Simulation summary

Sn₄Zn₂Sr₃, film, in (110) orientation,, approximately 9 Å thick, indexed in the ordered unit cell, with Pb on the outermost Sn sites | mBEEF | work function φ: 3.29 eV
SnCoHf₂ (space group P2₁/m, No. 11), (010)-oriented surface, d_slab = 7.2 Å | DFT-r2SCAN | work function φ: 3.98 eV
Zn₂AgY₃ (space group P4/mmm, No. 123), (101)-oriented surface, d_slab = 10.1 Å | DFT (LDA) | work function φ: 3.54 eV
L12 Co₃V, (111)-oriented surface, d_slab = 8.0 Å | DFT-r2SCAN (remark: doubtful) | work function φ: 4.97 eV
epsilon-Ti2N (space group P42/mnm), (101) surface, 5.1 Å film | N12 | work function φ: 2.68 eV
NbTe₂ (space group P6₃/mmc, No. 194), nanosheet, 1 layer thick | rev-vdW-DF2 | work function φ: 4.85 eV
La₂Sr (space group I4/mmm, No. 139), (110)-oriented surface, d_slab = 13.2 Å | AM05 | work function φ: 1.56 eV
Co₂Se₃, film, in (0001) orientation,, ~10 Å thick, outermost Co replaced by Fe | DFT-PBEsol (remark: doubtful: the cells may differ in a second way, such as a distortion that only some of them made, so their differences needn't come from the stated change) | work function φ: 5.10 eV
Mn2Co4Ga2C, (101) film, about 8 Å thick (on the ordered crystal's own axes), with Fe for the outermost Co | DFT-HSE06 (remark: doubtful) | work function φ: 4.50 eV
Ru₂SrSiP (space group I4mm, No. 107), (100)-oriented surface, d_slab = 4.1 Å | r2SCAN+D3(BJ)-ATM | work function φ: 3.87 eV
Ir₂YB₂ (space group Fddd, No. 70), (010)-oriented surface, d_slab = 9.2 Å | DFT-PBEsol | work function φ: 4.68 eV
Ga₂La₅ (space group C2/c, No. 15), (001)-oriented surface, d_slab = 4.3 Å | DFT-r2SCAN | work function φ: 2.80 eV